First-principles data

| compound | case | method | remark | lg(k/s⁻¹), adsorbed state → TS, at 1100 °C | lg(k/s⁻¹), adsorbed state → TS, at 1350 °C | lg(k/s⁻¹), adsorbed state → TS, at 1600 °C |
|---|---|---|---|---|---|---|
| AlN(0001̄)-(2×2)-Al_ad, clean surface | reaction N2H4(g) → N2H3* + H* (dissociative adsorption; N2H3 goes to the Al adatom and H to the N rest atom) at an adatom and the nearest rest atom (bare Al and bare N), 1.00 nm² cell | transition-state theory on HSE06-D3(BJ)//r2SCAN+rVV10 | r2SCAN+rVV10 missed its lab check on barriers | 10.8 | 11.1 | 11.3 |